Task: estimate the DFT-r2SCAN result for Ca2Sc3Se6 [C2/m].
Answer: Debye characteristic temperature from elastic data 339.0 K

Task: estimate the MACE-MPA-0 (machine-learned potential) result for Rb₃TlLa₂In₂O₈ [C2/m, monoclinic].
Answer: Debye characteristic temperature from elastic data 280.0 K

Task: estimate the DFT-r2SCAN result for CdSnPAs [I2₁2₁2₁, orthorhombic].
Answer: Debye characteristic temperature from elastic data 259.6 K

Task: estimate the DFT-PBEsol result for HfCoSi₂ [Cmcm, orthorhombic].
Answer: Debye characteristic temperature from elastic data 369.2 K

Task: estimate the EAM (force field) result for Pd₃Al [P4/mbm, tetragonal] (remark: doubtful).
Answer: Debye characteristic temperature from elastic data 290.7 K

Task: estimate the DFT-PBEsol result for Zr₃InC [C2/m, monoclinic].
Answer: Debye characteristic temperature from elastic data 375.7 K

Task: estimate the DFT-PBEsol result for MgHgTe2 [Pmn21].
Answer: Debye characteristic temperature from elastic data 151.8 K

Task: estimate the DFT-PBEsol result for CuGe₂As₃ [Imm2, orthorhombic].
Answer: Debye characteristic temperature from elastic data 306.4 K

Task: estimate the DFT-PBEsol result for titanite-type CaAlSiO₄F.
Answer: Debye characteristic temperature from elastic data 709.3 K

Task: estimate the DFT-HSE06 result for Ba₃CaAu₂O₄Cl₂ [Pm, monoclinic].
Answer: Debye characteristic temperature from elastic data 194.1 K

Q: What does DFT-r2SCAN give for HfZrIr₂W₂ [Imm2, orthorhombic]?
A: The Debye characteristic temperature from elastic data is 315.8 K.

Q: What does DFT-PBEsol give for TaRhZn2 [Cmm2]?
A: The Debye characteristic temperature from elastic data is 328.3 K.

Q: What does DFT-r2SCAN give for Ta₃GaN [Cmcm, orthorhombic]?
A: The Debye characteristic temperature from elastic data is 372.4 K.

Task: estimate the DFT-r2SCAN result for Ti2Au2AlIn [Amm2].
Answer: Debye characteristic temperature from elastic data 295.8 K

Task: estimate the DFT-PBEsol result for Pd₃In₂As [Cmc2₁, orthorhombic].
Answer: Debye characteristic temperature from elastic data 232.9 K

Task: estimate the MACE-MPA-0 (machine-learned potential) result for Rb₄Cd₂PbSn [Amm2, orthorhombic].
Answer: Debye characteristic temperature from elastic data 105.3 K